Simulation summary

Fe4Pt4Ni [I4/mmm], (100) surface, 8.1 Å film | PET-OMat-S (machine-learned potential) | γ_surf 2.2 J m-2
rhombohedral Cd2STe [#160], (11-20) surface plane, 4.4 Å slab | WC | VBM depth below vacuum 5.7 eV